monoclinic HfO₂, defect pair of magnesium at the hafnium position and tungsten at the hafnium position, charge -2, spin 1, about C1 symmetry, nucleus: Hf with 7 O at 2.04 to 2.24 Å, 3.42 Å from the atom with the most spin
functional: DD-PBE0 on HSE06 geometries
remark: hardly checked against measurements for such a metal; the isotropic part lacks core polarization
¹⁷⁷Hf isotropic hyperfine parameter a_iso: 5.35 MHz
¹⁷⁷Hf anisotropic hyperfine parameter b (A∥ = a + 2b): 0.17 MHz